First-principles data

Formula  Space group  System  Method  Remark  Result
(0001) surface of α-Al2O3, hydroxylated with 15.3 bridging OH per nm²  -  reaction O-H* + Si3H8 → O-SiH2(SiH3)* + SiH4 (first ligand exchange), periodic cell with a 1.37 nm² cross section  HSE06-D3(BJ)//r2SCAN+rVV10  -  calculated gap between the highest occupied and lowest unoccupied levels of the unreacted thin slab (surface states included) 5.65 eV; position of the slab's highest filled level on the vacuum scale prior to the reaction step -6.32 eV; energy of the slab's lowest unoccupied state relative to the vacuum level before reaction -0.67 eV; calculated thin-slab E_g including surface states after reaction and desorption of any gaseous byproduct 5.18 eV; highest occupied level of the slab relative to the vacuum level after the reaction and removal of any gaseous product -6.04 eV; slab LUMO energy relative to vacuum after the reaction step (any gaseous product removed) -0.86 eV
monoclinic HfO2  P2_1/c, No. 14  Ca_Hf–C_O pair, charge -1, spin 1/2, on the O site with 3 Hf at a mean 2.08 Å, about C1 symmetry, nucleus: O with 4 Hf at 2.11 to 2.23 Å, 2.69 Å from the atom with the most spin  r2SCAN on HSE06 geometries  -  ¹⁷O quadrupolar coupling constant C_Q -0.87 MHz; ∫(ρ↑ − ρ↓) dV over the atom's Voronoi cell 0.014 electrons
GaAs  F-43m, No. 216  ordered substitutional alloy with Si occupying 1/8 of the Ga sites, charge-neutral Ga7SiAs8 cell with F-43m symmetry, sheared on the (111) plane in the [11-2] direction, remaining stresses relaxed to zero  r²SCAN  on a k-mesh that may miss the band edges  calculated energy gap between the highest occupied and lowest unoccupied states at 38.5% shear strain (vanishing if the guest species supplies carriers) 0.00 eV; calculated energy gap between the highest occupied and lowest unoccupied states at 42% shear strain (vanishing if the guest species supplies carriers) 0.00 eV; calculated energy gap between the highest occupied and lowest unoccupied states at 43.8% shear strain (vanishing if the guest species supplies carriers) 0.00 eV; calculated energy gap between the highest occupied and lowest unoccupied states at 44.6% shear strain (vanishing if the guest species supplies carriers) 0.00 eV
OH-terminated α-quartz SiO2(0001) (geminal silanols, 9.7 OH/nm²)  -  etch step (*O)2SiCl2 + HCl(g) + H2O(g) → (*O)SiCl3 + *OH + H2O(g) (HCl breaking the Si-O back bond, with H2O as the proton's relay), periodic slab with a lateral area of 1.44 nm²  HSE06-D3(BJ)//r2SCAN+rVV10  not checked against measurements  ΣE(isolated products) − ΣE(isolated reactants) 0.23 eV; adsorbed product complex energy with respect to the isolated reactants 0.02 eV; desorption energy of the gas-phase product 0.21 eV
monoclinic ZrO2  -  Y_Zr–Nb_Zr pair, charge +1, spin 1/2, about C1 symmetry, nucleus: Zr with 7 O at 2.07 to 2.19 Å, 2.19 Å from the atom with the most spin  DD-PBE0 on HSE06 geometries  the isotropic part is numerically unsure by about 3 MHz; the isotropic part lacks core polarization  isotropic component of the ⁹¹Zr hyperfine tensor 9.87 MHz
clean bixbyite In2O3(111) surface  -  C atom (bonded to 3 H and C; 1.5 Å above the adsorbate-free surface's top heavy atom) of intact adsorbed Hf(NEtMe)4, surface concentration Γ = 0.56 nm⁻²  HSE06 ΔSCF on r2SCAN+rVV10 geometries  its lab check passed, but had no case like this  binding energy E_b of the carbon 1s level with respect to the vacuum level of the surface without adsorbates (calibrated to one measured line) 290.48 eV
amorphous Ga-Zn oxide (Ga:Zn = 2:1)  -  Ga atom (bonded to 4 O; 3.92 Å from the defect) at interstitial H (charge +1; as a hydroxyl; nearest metals Ga at 2.3 Å, Ga at 2.4 Å, Ga at 2.6 Å, Ga at 3.3 Å and Ga at 3.3 Å)  r²SCAN  not checked against measurements; a learned potential made the glass; without the cell's charged background, about 0.2 eV higher per unit of positive charge; with the core hole its sign may differ  Ga 1s BE shift (initial state only) vs. mean Ga BE of the defect-free film -0.09 eV; ΔE_B(Ga 1s, initial state) with respect to the same site in the defect-free cell -0.01 eV
Ru(10-10) with one Ru atom 3.0 Å below the surface replaced by Ir  -  -  r2SCAN+rVV10 on rescaled rev-vdW-DF2 geometries  the same calculation in rev-vdW-DF2 missed its lab check on pure metals  ΔE_sub (Ir from Ir(s), Ru to Ru(s)) -0.13 eV; energy of segregation from the corresponding site 4.6 Å deep to this site (negative if favorable) 0.12 eV